Computed values

Formula & Space group & Method & Result \\
\hline
orthorhombic Cu2 Hg1 S2 Sn1 Te2 & Fmm2, No. 42 & r²SCAN+rVV10 & ε$_{2}$ at 3 eV excluding the intraband (Drude) term 6.6; ε$_{2}$ at 5 eV excluding the intraband (Drude) term 8.8 \\
Ta$_{3}$MnB$_{7}$ & Cmcm & r²SCAN & ε$_{2}$ at 3 eV excluding the intraband (Drude) term 14; ε$_{2}$ at 5 eV excluding the intraband (Drude) term 9.3 \\
Rh$_{4}$Cu$_{5}$ & I4/mmm & r²SCAN & ε$_{2}$ at 0.5 eV excluding the intraband (Drude) term 153; ε$_{2}$ at 0.75 eV excluding the intraband (Drude) term 106; ε$_{2}$ at 1 eV excluding the intraband (Drude) term 60; ε$_{2}$ at 1.25 eV excluding the intraband (Drude) term 41; ε$_{2}$ at 1.5 eV excluding the intraband (Drude) term 37; ε$_{2}$ at 2 eV excluding the intraband (Drude) term 25 \\
Mg$_{2}$WRh$_{5}$B$_{2}$ & P4/mbm & r²SCAN & ε$_{2}$ at 0.5 eV excluding the intraband (Drude) term 47; ε$_{2}$ at 0.75 eV excluding the intraband (Drude) term 32; ε$_{2}$ at 1 eV excluding the intraband (Drude) term 33; ε$_{2}$ at 1.25 eV excluding the intraband (Drude) term 26; ε$_{2}$ at 1.5 eV excluding the intraband (Drude) term 19; ε$_{2}$ at 2 eV excluding the intraband (Drude) term 15 \\
DyPt₂Si₂ & P4/nmm, no. 129 & r²SCAN & ε$_{2}$ at 3 eV excluding the intraband (Drude) term 10; ε$_{2}$ at 5 eV excluding the intraband (Drude) term 8.9 \\
Ni$_{3}$Cu & Cmmm & r²SCAN & ε$_{2}$ at 3 eV excluding the intraband (Drude) term 9.4; ε$_{2}$ at 5 eV excluding the intraband (Drude) term 4.7 \\
Sc$_{3}$Ga$_{2}$ & I4/mcm & r²SCAN & ε$_{2}$ at 0.5 eV excluding the intraband (Drude) term 48; ε$_{2}$ at 0.75 eV excluding the intraband (Drude) term 38; ε$_{2}$ at 1 eV excluding the intraband (Drude) term 38; ε$_{2}$ at 1.25 eV excluding the intraband (Drude) term 30; ε$_{2}$ at 1.5 eV excluding the intraband (Drude) term 28; ε$_{2}$ at 2 eV excluding the intraband (Drude) term 19 \\
Zr$_{2}$NbFe$_{5}$B$_{2}$ & P4/mbm & r²SCAN & ε$_{2}$ at 0.5 eV excluding the intraband (Drude) term 19; ε$_{2}$ at 0.75 eV excluding the intraband (Drude) term 18; ε$_{2}$ at 1 eV excluding the intraband (Drude) term 17; ε$_{2}$ at 1.25 eV excluding the intraband (Drude) term 25; ε$_{2}$ at 1.5 eV excluding the intraband (Drude) term 30; ε$_{2}$ at 2 eV excluding the intraband (Drude) term 33 \\